{"formula": "Ba3Ga4Pb2", "sg": "C2/m", "xc": "SevenNet-l3i5 (machine-learned potential)", "Hill-averaged shear modulus GH [GPa]": 11.91, "E_Hill [GPa]": 31.62, "ν_VRH": 0.327, "longitudinal sound speed in the polycrystalline material [km/s]": 2.734, "aggregate shear-wave velocity VS [km/s]": 1.386, "ΘD (elastic) [K]": 144.4}
{"formula": "rhombohedral Sb4Te3", "sg": "R-3m", "xc": "r2SCAN meta-GGA", "Hill-averaged shear modulus GH [GPa]": 16.91, "E_Hill [GPa]": 41.87, "elastic modulus C11 [GPa]": 74.48, "elastic modulus C12 [GPa]": 23.18, "elastic modulus C13 [GPa]": 19.18, "elastic modulus C33 [GPa]": 20.82}
{"formula": "monoclinic Pb2Hf2ZrO8", "sg": "C2/m", "xc": "MACE-MPA-0 (machine-learned potential)", "Hill-averaged shear modulus GH [GPa]": 32.66, "E_Hill [GPa]": 88.03, "ν_VRH": 0.347, "longitudinal sound speed in the polycrystalline material [km/s]": 4.218, "aggregate shear-wave velocity VS [km/s]": 2.039, "ΘD (elastic) [K]": 270.2}
{"formula": "Ca2Ir3Pb", "sg": "R-3m", "xc": "MACE-MPA-0 (machine-learned potential)", "Hill-averaged shear modulus GH [GPa]": 35.76, "E_Hill [GPa]": 97.21, "elastic modulus C11 [GPa]": 191.6, "elastic modulus C12 [GPa]": 100.2, "elastic modulus C13 [GPa]": 89.86, "elastic modulus C33 [GPa]": 125.0}